Simulation summary

crystal & space group & system & functional & remark & result \\
\hline
low-density amorphous structure of InGaZnO$_4$ at 4.75 grams per cubic centimetre & - & Zn atom (bonded to 4 O at 1.90 to 2.13 Å), defect-free, quenched sample 5 & HSE06 on r2SCAN geometries & such values missed their lab check; a learned potential made the glass & C_Q (e²qQ/h) of ⁶⁷Zn 23.1 MHz \\
β-Si$_3$N$_4$(0001), surface coverage 6.0 NH$_2$ nm⁻² and 6.0 NH nm⁻² & - & reaction N-H* + Si2Cl6 → N-Si(SiCl3)Cl2* + HCl (first ligand exchange; SiCl3 = trichlorosilyl), 1.50 nm² cell & ωB97M-V//r2SCAN+rVV10 with a CCSD(T) cluster correction & r2SCAN+rVV10 missed its lab check on barriers & activation barrier from the adsorbed state 0.57 eV; apparent activation energy (TS relative to the separated reactants) -0.18 eV \\
Ge_Co in FM Co(0001) (site depth 1.9 Å) & - & - & RPBE on rescaled rev-vdW-DF2 geometries & the same calculation in rev-vdW-DF2 missed its lab check on pure metals & E$_{sub}$ (Ge from Ge(s), Co to FM Co(s)) 0.05 eV; ΔE$_{seg}$ (this site minus the equivalent site at 4.0 Å depth) 0.20 eV \\
amorphous organosilicate dielectric (SiCOH) averaging 0.67 methyl groups per silicon atom (simulated as Si$_{27}$C$_{18}$O$_{45}$H$_{54}$) & - & reaction Si-O + HBr → Si-Br + H-O of one molecule with one Si-O bond, mean over 3 typical bonds & PBE0-D3(BJ) on r2SCAN+rVV10 geometries & barely checked against measurements; the glass is a bond-switching model; probably about 0.2 eV too low, to judge by coupled cluster on molecules & relative TS energy ΔE$_{TS}$ (w.r.t. the gas-phase reactant and guest-free glass) 1.25 eV; activation energy relative to the molecule's lowest-energy state next to the bond 1.62 eV \\
reaction CF$_3$CH$_2$CHF$_2$⁺(g) → CHF$_2$CH$_2$CF$_2$(g) + F⁺(g) & - & parent molecule: 1,1,1,3,3-pentafluoropropane & ωB97M-V//ωB97X-D3(BJ) & not checked against measurements; the ion is at best metastable & dissociation energy D_0 10.88 eV \\
B4 ZnO & - & Sn at the Zn position, charge +2 & GGA-PBEsol & - & on-site force constant of Sn along the softest direction 22.7 eV/Å²; intermediate principal on-site spring constant k$_{mid}$ of tin 26.4 eV/Å²; on-site IFC of Sn (stiffest axis) 26.4 eV/Å² \\
zircon-type ZrSiO$_4$ & - & Al at the Zr position & r2SCAN with HSE06 band edges & this method missed its lab check & maximum stable charge state 1 e; q$_{min}$ (lowest stable charge state) -1 e \\
Mg_In with added H near the a-Al$_2$O$_3$/a-In$_3$GaZn$_2$O$_8$ interface & - & 2.4 Å into the amorphous In3GaZn2O8 from interface 1 & HISS & one site in one model; a metastable level in HSE06; the glass itself may hold the carrier; the same calculation in HSE06 missed its lab check & (+2/+1) charge transition level above the VBM of amorphous In$_3$GaZn$_2$O$_8$ 2.37 eV; (+1/0) charge transition level above the VBM of amorphous In$_3$GaZn$_2$O$_8$ 0.81 eV \\
the reaction BH3* → BH2* + H* on Mo(110) precovered with 8.0 O per nm² & - & 1.12 nm² cell & harmonic transition-state theory on optB88-vdW//rev-vdW-DF2 & the same calculation in rev-vdW-DF2 missed its lab check on clean surfaces' barriers & log10 of the reverse rate constant in s⁻¹ at 300 °C, per site at unit coverages 8.9 \\
ferroelectric orthorhombic HfO$_2$ & - & H interstitial, charge +1, C1 symmetry, local vibrational mode: the 2nd highest of 3, a bend or wag of H across its bond to O & PBEsol at r2SCAN's lattice & - & vibrational frequency in the harmonic approximation 931 1/cm \\
c-Si & - & W interstitial, charge +1, spin 1/2, about C3v symmetry, nucleus: Si with 4 Si at 2.34 to 2.38 Å and 1 W at 2.50 Å, 2.5 Å from the atom with the most spin & r2SCAN on HSE06 geometries & sensitive to the k-mesh; rough, as it's sensitive to the k-mesh; the isotropic part lacks core polarization & isotropic ²⁹Si hyperfine parameter A$_{iso}$ 37.6 MHz; silicon-29 dipolar hyperfine coupling constant (A∥ − A$_{iso}$)/2 -1.50 MHz \\
bond scission of adsorbed CH$_2$CHC(C)O that gives CHCHC(C)O* and H* on ruthenium (10-15) & - & - & harmonic transition-state theory on optB88-vdW//rev-vdW-DF2 & the same calculation in rev-vdW-DF2 missed its lab check on barriers & log₁₀ of the forward rate constant k$_f$ (s⁻¹) at 200 °C 3.9; log₁₀ of the forward rate constant k$_f$ (s⁻¹) at 300 °C 5.5; log₁₀ of the forward rate constant k$_f$ (s⁻¹) at 400 °C 6.6; log10 of the reverse rate constant in s⁻¹ at 300 °C, per site at unit coverages 5.9 \\
gas-phase dissociation AlBr3(OMe2) → AlBr3 + Me2O & - & - & r2SCAN-D4//ωB97X-D3(BJ) & not checked against measurements & BDE(0 K) 1.31 eV \\
freestanding (-111)-oriented monoclinic ZrO$_2$ (P21/c) thin film with a thickness of 5 cation layers & - & with 4 H2O taken up on each face per 44 Å² cell & LDA on r2SCAN+rVV10 geometries & the same calculation in r2SCAN+rVV10 missed its lab check & surface energy σ (mean of both faces, relative to the crystal and free H2O at 0 K) -0.80 J/m2; energy of adsorption on the initially bare film, per H$_2$O (negative when energetically favoured) -1.452 eV \\
amorphous SiO$_2$ with 4.1 OH per 100 Å² of surface & - & Mo(C6H6)2 adsorbed on a full inhibitor layer of (dimethylamino)trimethylsilane (bound by SiMe3(NMe2) + H* → SiC3H9* + C2H7N; 2.8 per nm²), less one molecule per cell,, 1.45 nm² cell & transition-state theory on optB88-vdW//r2SCAN+rVV10 & not checked against measurements; a structure isn't fully relaxed; one patch of a glass that a learned potential made; the slab has a lower form; with estimated vibrations & molecular desorption activation energy from the local Arrhenius slope at 250 °C 0.82 eV; log10 of the first-order rate constant for molecular desorption in s⁻¹ at 150 °C 6.6; log10 of the first-order rate constant for molecular desorption in s⁻¹ at 250 °C 8.5; log10 of the first-order rate constant for molecular desorption in s⁻¹ at 350 °C 9.8 \\
ordered Hf$_{0.5}$Zr$_{0.5}$O$_2$ & Pc & Ga at the Hf position, polar orthorhombic phase, Hf and Zr in alternate (001) planes, charge -2, spin 1/2, about C1 symmetry, nucleus: O with 1 Hf at 2.01 Å, 1 Zr at 2.10 Å and 1 Ga at 2.12 Å, 2.12 Å from the atom with the most spin & r2SCAN on HSE06 geometries & this charge is never the stable one; in a test radical the isotropic part was over 25% off the all-electron value & isotropic hyperfine interaction with the oxygen-17 nucleus -54.6 MHz; axial component of the ¹⁷O hyperfine tensor, (A∥ − A$_{iso}$)/2 -5.78 MHz \\
LaRh$_3$Si$_2$ & Imma & r2SCAN structure, axes c < a < b & r2SCAN+SOC + Boltzmann transport with a constant relaxation time & the same calculation in r2SCAN missed its lab check on Hall coefficients for a constant mean free path; so anisotropic that a polycrystal's value can lie far from the mean & 295 K ordinary Hall coeff. (low field, B along a, − for electrons, + for holes) 6.59 ×10⁻¹⁰ m³/C; low-field Hall coefficient R$_0$ for H ∥ b at T = 295 K 23.5 ×10⁻¹⁰ m³/C; low-field ordinary Hall coeff. (295 K, B ∥ c, n-type negative) 23.4 ×10⁻¹⁰ m³/C; ordinary ⟨R$_H$⟩ (295 K, B → 0, orientation average) 17.8 ×10⁻¹⁰ m³/C \\
the gas-phase protolysis TiBr4 + CH3OH → Ti(CH3O)Br3 + HBr & - & - & PBE0-D3(BJ)//ωB97X-D3(BJ) & the same calculation in ωB97M-V missed its lab check on activation energies & activation enthalpy at 298 K relative to the separated reactants on the singlet surface 15.8 kJ mol⁻¹ \\
an isolated pair of neutral Sn and Ba atoms & - & lowest electronic state found, spin-unrestricted & scalar-relativistic r2SCAN & - & number of spin-up minus spin-down electrons with the atoms 1.5 Å apart 0.00; number of spin-up minus spin-down electrons with the atoms 1.6 Å apart 0.00; number of spin-up minus spin-down electrons with the atoms 1.8 Å apart 0.00; number of spin-up minus spin-down electrons with the atoms 2 Å apart 0.00; number of spin-up minus spin-down electrons with the atoms 2.2 Å apart 0.00; number of spin-up minus spin-down electrons with the atoms 2.4 Å apart 0.00 \\
gas-phase dissociative ionization e⁻ + Mg(OEt) → Mg⁺ + OEt + 2 e⁻ & - & - & PBE0-D3(BJ)//ωB97X-D3(BJ) & not checked against measurements; a structure keeps a stray imaginary mode & thermochemical threshold E$_{th}$(0 K) 9.93 eV \\
TiCl3 adsorbed on Si/Ti-terminated C54-TiSi2(131) (axes a < b < c) & - & - & rev-vdW-DF2 & this method missed its lab check & adsorption energy E$_{ads}$ (negative = bound) -4.41 eV; ΔE$_f$ (vs. Ti(s), HCl(g), H$_2$(g)) -7.08 eV \\
gas-phase protolysis CoCp2 + HCOOH → Co(HCOO)Cp + CpH & - & - & transition-state theory with Eckart tunneling on r2SCAN-D4//ωB97X-D3(BJ) & the same calculation in ωB97M-V missed its lab check on rates; part of the path wasn't followed, so the barrier may be higher; needs a change of spin, so may be far slower & log₁₀(k$_∞$/cm³ molecule⁻¹ s⁻¹) at 100 °C for the quartet pathway -22.8; log₁₀(k$_∞$/cm³ molecule⁻¹ s⁻¹) at 200 °C for the quartet pathway -20.8; log₁₀(k$_∞$/cm³ molecule⁻¹ s⁻¹) at 300 °C for the quartet pathway -19.4; log₁₀(k$_∞$/cm³ molecule⁻¹ s⁻¹) at 400 °C for the quartet pathway -18.4 \\
a single Cl adatom on bare AlN(10-10) & - & - & r2SCAN+rVV10 & not checked against measurements & E$_{ads}$ (vs. isolated atom, negative = bound) -3.263 eV \\
the gas-phase dissociation GeHI3 → GeI3 + H & - & - & r2SCAN-D4//ωB97X-D3(BJ) & not checked against measurements & BDE(0 K) 2.78 eV \\
B-O bond-breaking reaction in wet etching of borosilicate glass (modeled as a B(OH)F-OSi(OH)$_3$ cluster) by aqueous H$_3$PO$_4$ & - & 3 further explicit waters, etchant at 1 mol/L, associative path & r2SCAN-D4/SMD//B3LYP-D4 & this method missed its lab check; in ωB97M-V/SMD it lies below a neighboring minimum, so is no barrier from that side & ΔG(separated reactants → TS1) for B-O formation with 2 H transfers at 25 °C 18.5 kJ mol⁻¹ \\
Mo2C & Pbcn & H trapped at a vacancy of C, H next to 6 Mo, including the vacancy's formation, H taken from H2 gas, removed C referred to the pure element & PBEsol on rescaled r2SCAN geometries & not checked against measurements & energy of solution ΔE$_{sol}$ (ZPE not included) 0.41 eV; energy of dissolution (r2SCAN ZPVE included) 0.45 eV \\
the gas-phase reaction SiMe3(SiMe3) → SiMe3 + SiMe3 & - & - & ωB97M(2)//PBE0-D3(BJ) & - & bond strength as the dissociation enthalpy at T = 298 K 333.2 kJ mol⁻¹ \\
the reaction CH2CHC* → CH2* + CHC* on Co/Si-terminated CoSi(100) & - & - & r2SCAN+rVV10//rev-vdW-DF2 & the same calculation in rev-vdW-DF2 missed its lab check; the slab's lower magnetic state isn't used & energy barrier for the surface reaction from the adsorbed initial state 1.48 eV \\
Pb-site Ca dopant at a head-to-tail 90° domain wall on the (101) plane of tetragonal PbTiO$_3$ & - & charge 0, defect at (0, 0, 0) of the non-polar parent's cell, one defect per 89 Å² of wall & r2SCAN+rVV10 & - & shortest bond length of Ca at its most favourable position at the domain wall 2.42 Å; Bader partial charge of the calcium atom at its most favorable site at the domain wall 1.63 e; shortest bond length of Ca in the energetically favored domain 2.41 Å; Bader charge of Ca in its preferred domain 1.63 e \\
amorphous mixed oxide of indium, gallium and zinc in the atomic proportions 2:1:1 & - & O vacancy holding one H (charge 0; with one electron trapped on metals) & LAK on r2SCAN geometries & not checked against measurements; a learned potential made the glass; such forms are almost never the stable ones; some sites may ionize in a larger cell; some sites ionize in HSE06 & standard deviation of the full EPR spectrum due to In, Ga and H hyperfine coupling, averaged over 4 sites 133.3 mT; minimum standard deviation of the full EPR spectrum due to In, Ga and H hyperfine coupling among 4 sites 42.6 mT; second-moment width √M$_2$ of the whole EPR spectrum from In, Ga and H hyperfine couplings (highest of 4 sites) 258.8 mT; site-to-site variability (1σ) of the overall EPR envelope width, taken as a standard deviation, from In, Ga and H hyperfine structure (4 sites) 90.6 mT \\
single Rh adatom at an Bi-substituted A-type step of Rh(111), with every second edge atom replaced by Bi & - & - & r2SCAN+rVV10 & the adatom is metastable, as it's lower once it enters or rearranges the surface; the slab's magnetism may be an artefact; the added element's arrangement is assumed & step-foot site energy referenced to the terrace -0.964 eV \\
interstitial F in amorphous In-Ga oxide (In:Ga = 1:1) & - & at a site where it rests at charge -1 as a fluoride ion, with F bonded to In at 2.16 Å, In at 2.18 Å, Fermi level at the conduction band minimum, against ½F2 & HSE & a learned potential made the glass; not checked against measurements; one site in one model; includes a lasting rearrangement of the glass & energy of formation for charge state -1 -3.15 eV \\